Computed values

amorphous InGaZnO4, O atom (bonded to 1 In and 2 Zn; 3.68 Å from the defect) at interstitial H (charge -1; as a hydroxyl; nearest metals Zn at 2.2 Å, Ga at 2.2 Å, Ga at 2.6 Å, Zn at 2.8 Å and In at 3.1 Å); LAK on r²SCAN geometries (remark: such values missed their lab check; a learned potential made the glass; metals trap two of the electrons, and in HSE06 such forms are almost never as stable as charge +1; includes a lasting rearrangement of the glass); ¹⁷O C_Q 5.73 MHz